First-principles data

r2SCAN on HSE06 geometries gives oxygen on the carbon site complexed with germanium on the silicon site in 4H-SiC (4H polytype, charge +1, spin 1/2, on the hexagonal site of C and the quasi-cubic site of Si, about Cs symmetry, nucleus: C with 3 Si at 1.87 to 1.88 Å and 1 Ge at 1.93 Å, 1.93 Å from the atom with the most spin, mean of 2 alike) (remark: in a test radical the isotropic part was over 25% off the all-electron value) an isotropic ¹³C hyperfine coupling constant of 11.2 MHz and an anisotropic ¹³C HFC A_aniso (A∥ = A_iso + 2A_aniso) of 4.04 MHz.
PBEsol on HSE06 geometries gives silver on a lattice site in cubic diamond (C) (charge -1, spin 1, about C3v symmetry, nucleus: C with 4 C at 1.54 to 1.56 Å, 2.97 Å from the atom with the most spin, mean of 3 alike) an isotropic ¹³C hyperfine coupling constant of 3.90 MHz, an anisotropic ¹³C HFC A_aniso (A∥ = A_iso + 2A_aniso) of -0.47 MHz and a Voronoi spin population of the atom of 0.014 electrons.